We ran r²SCAN+rVV10 on Li6Rh4Pt8Ge3Si3 (P-3m1, trigonal) and found that its density is 10.68 g/cm³, its energy above competing phases is 265 meV/atom, its cohesive energy is 4.98 eV/atom and its states at Fermi level is 0.45 per eV per atom. As measured, LaBO3 (high-temperature monoclinic, P21/m) has a density of 5.06 g/cm³ (directly measured density). When LaBO3 (P21/m) is calculated with r²SCAN, the density is 4.93 g/cm³, the energy above competing phases is 108 meV/atom and the cohesive energy is 6.96 eV/atom. When Ba5Ag6C32 (P-31m, trigonal) is calculated with r²SCAN+rVV10, the density is 4.61 g/cm³, the energy above competing phases is 40 meV/atom, the cohesive energy is 6.53 eV/atom and the states at Fermi level is 0.24 per eV per atom. When the YIrS3 (130) surface (Cmcm, orthorhombic) is calculated with HSE06, as a correction to r²SCAN, the ionisation energy by HSE06 is 5.19 eV and the electron affinity by HSE06 is 3.66 eV. When Sr2BiAlO6 (P2_1/c, monoclinic) is calculated with r²SCAN+rVV10, the net magnetic moment is 0.00 μB/atom. When the VWNi2B2 (120) surface (Pmn2_1, orthorhombic) (spin polarization neglected) is calculated with r²SCAN, the work function is 4.96 eV. We ran r²SCAN+D4 on GaSiTe (R-3m, rhombohedral) and found that its density is 4.67 g/cm³ and its energy above competing phases is 26 meV/atom. We ran r²SCAN on HfRu3Al2 (P-3m1, trigonal) and found that its shear modulus is 89 GPa and its Young's modulus is 234 GPa.